LAK on r2SCAN geometries predicts that a Ga atom (bonded to 5 O; 3.06 Å from the defect) at an O vacancy holding two H (charge 0; as two H on metals; the missing O was bonded to 2 In, 1 Ga and 1 Zn; nearest metals Ga at 1.8 Å, In at 2.2 Å, In at 2.3 Å, Zn at 2.3 Å and In at 3.6 Å) in a-InGaZnO4 (cooling rate 270 K/ps) (remark: such values missed their lab check; a learned potential made the glass; the sign means little, as η is near 1) has a ⁷¹Ga quadrupolar coupling constant C_Q of 11.5 MHz. rev-vdW-DF2//r2SCAN+rVV10 predicts that PH3 adsorbed at the a-SiO2 surface with an F density of 4.1 per nm² (not dissociated, surface concentration 0.69E14 cm-2) (remark: not checked against measurements; one small patch, and a learned potential made the glass; the surface is metastable, as it has a lower form) has a binding energy to the surface (negative if bound) of -0.26 eV. PBEsol gives randomly placed interstitial C atoms in Ru [P63/mmc] (3.1 per 100 lattice sites) a typical spacing from one carbon atom to the closest other carbon atom of 5.07 angstrom, a typical distance d(C–Ru) to the closest Ru atom of 1.98 angstrom and a typical spacing from one ruthenium atom to the closest other ruthenium atom of 2.60 angstrom.